PBEsol predicts that La2Ni2O5 (P42/m) (remark: doubtful) has a hole mass (harmonic mean over directions) of 6.416 m_e.
PBEsol predicts that SrMgZn2F8 (Cmmm) (remark: doubtful) has a hole mass (harmonic mean over directions) of 5.334 m_e.
r2SCAN gives Hg2MgZn3SSe5 (Cm) a hole mass (harmonic mean over directions) of 0.268 m_e and an energy of mixing from Hg2Zn4SSe5 and Hg2Mg4SSe5 in the Cm structure of 1.514 meV/atom.
optPBE-vdW gives Ag2Ga2SO3 (C2) a hole mass (harmonic mean over directions) of 2.149 m_e.
r2SCAN+D3(BJ) predicts that AsPN2F4 (Cm) (remark: doubtful) has a hole mass (harmonic mean over directions) of 3.152 m_e.
vdW-DF-cx predicts that GaAl2PSb2 (Imm2) has a hole mass (harmonic mean over directions) of 0.162 m_e.
r2SCAN predicts that SnZrO3 (R-3) has a hole mass (harmonic mean over directions) of 0.578 m_e.
HSE06 gives MgCdHgZnS4 (I-4) a hole mass (harmonic mean over directions) of 0.426 m_e and an energy of mixing from Mg2HgZnS4 and Cd2HgZnS4 in the I-42m structure of 0.031 meV/atom.
r2SCAN predicts that Cu2C2N2SeS (Cm) has a hole mass (harmonic mean over directions) of 0.681 m_e and an energy of mixing from CuCNS and CuCNSe in the P63mc structure of 1.793 meV/atom.
SOGGA11 gives Al2SnI2Br4 (P1) a hole mass (harmonic mean over directions) of 1.652 m_e.
PBEsol gives Sr6Te5Se (C2/m) a hole mass (harmonic mean over directions) of 0.344 m_e.
r2SCAN gives Ba2SrIn2As3P (Cm) a hole mass (harmonic mean over directions) of 0.567 m_e and an energy of mixing from Ba2SrIn2As4 and Ba2SrIn2P4 in the C2/m structure of 5.781 meV/atom.